The (001) facet of TaVSi (No. 62) (d_slab = 3.9 Å) was studied in SCAN+rVV10 (remark: doubtful: it includes the strain energy of another functional's geometry), where its E_surf equals 3.14 J/m^2.
The (110) facet of TiAgZnIn (No. 99) (d_slab = 8.4 Å) was studied in r2SCAN, where its E_surf equals 1.22 J/m^2.
Within r2SCAN, the (001) facet of Mn5Co6Si (No. 71) (d_slab = 5.9 Å) (remark: doubtful) is found to have an E_surf of 2.67 J/m^2.
The (001) facet of SrGeN2 (No. 14) (d_slab = 5.2 Å) was studied in LDA (remark: doubtful: it includes the strain energy of another functional's geometry), where its E_surf equals 1.31 J/m^2.
Within PET-OMat-S (machine-learned potential), the (100) facet of InGa2N2As (No. 44) (d_slab = 3.4 Å) is found to have an E_surf of 0.37 J/m^2.
The (110) facet of ScAg8Zn2 (No. 12) (d_slab = 7.9 Å) was studied in r2SCAN, where its E_surf equals 1.24 J/m^2.
The (11-20) surface of BaSrBiAt (R3m) (10.0 Å film) was studied in PET-MAD-S 1.6 (machine-learned potential), where its E_surf equals 0.48 J/m^2.
The (11-20) surface of Nb4CuGaC2 (P-6m2) (4.7 Å film) was studied in MACE-MPA-0 (machine-learned potential), where its E_surf equals 2.11 J/m^2.
Within r2SCAN, the (11-20) facet of Cs2K2CdP2 (No. 166) (d_slab = 8.6 Å) is found to have an E_surf of 0.28 J/m^2.
The (010) facet of Ca2Rh2Sb (No. 15) (d_slab = 11.3 Å) was studied in HISS (remark: doubtful: it includes the strain energy of another functional's geometry), where its E_surf equals 1.14 J/m^2.
The (100) surface of LaAg3Al (I4mm) (4.3 Å film) was studied in r2SCAN, where its E_surf equals 1.00 J/m^2.
Within r2SCAN+D3(BJ)-ATM, the (11-20) facet of In2AlN3 (No. 164) (d_slab = 9.4 Å) is found to have an E_surf of 2.00 J/m^2.
The (100) facet of BaIrPtGa2 (No. 129) (d_slab = 10.9 Å) was studied in LDA (remark: doubtful: it includes the strain energy of another functional's geometry), where its E_surf equals 1.21 J/m^2.
Within PET-OMAD-S (machine-learned potential), the (10-10) facet of CaCu2Si (No. 166) (d_slab = 4.7 Å) is found to have an E_surf of 1.13 J/m^2.
Within r2SCAN, the (100) facet of BaPdInSn2 (No. 107) (d_slab = 9.7 Å) is found to have an E_surf of 0.67 J/m^2.
Within PET-MAD-S 1.6 (machine-learned potential), the (110) facet of HfPd4Au4 (No. 139) (d_slab = 12.2 Å) is found to have an E_surf of 1.13 J/m^2.
Within HSE06, the (100) surface of Pd8SbP2 (C2/m) (10.6 Å film) (remark: doubtful: it includes the strain energy of another functional's geometry) is found to have an E_surf of 1.11 J/m^2.
The (001) facet of Ag4TeO5 (No. 87) (d_slab = 7.8 Å) was studied in r2SCAN, where its E_surf equals 0.71 J/m^2.
The (10-11) facet of NiCu (No. 166) (d_slab = 4.3 Å) was studied in MEAM (force field), where its E_surf equals 1.51 J/m^2.
Within mBEEF, the (11-20) surface of HgAsP (P3m1) (5.2 Å film) (remark: doubtful: it includes the strain energy of another functional's geometry) is found to have an E_surf of 0.29 J/m^2.
The (110) facet of Ti5WCo4 (No. 123) (d_slab = 4.3 Å) was studied in EAM (force field), where its E_surf equals 1.75 J/m^2.
Within r2SCAN+rVV10, the (110) facet of MgSc3In2 (No. 123) (d_slab = 7.5 Å) is found to have an E_surf of 1.29 J/m^2.
The (101) surface of Cs2TeCl4I2 (I4/mmm) (18.8 Å film) was studied in PBEsol, where its E_surf equals 0.05 J/m^2.
The (001) surface of YCo2In (Pmma) (21.2 Å film) was studied in MACE-MPA-0 (machine-learned potential), where its E_surf equals 0.72 J/m^2.